Computed values

Within r2SCAN, an O atom (bonded to 2 Ga and 1 Zn; 3.94 Å from the defect) at interstitial H (charge +1; as a hydroxyl; nearest metals Ga at 2.3 Å, Ga at 2.6 Å, In at 2.7 Å, Ga at 2.9 Å and Ga at 3.1 Å) in amorphous InGaZnO4 of low density (4.75 g/cm³) (remark: such values missed their lab check; a learned potential made the glass; includes a lasting rearrangement of the glass) is found to have a C_Q (e²qQ/h) of ¹⁷O of 4.88 MHz and an EFG tensor asymmetry of 0.58.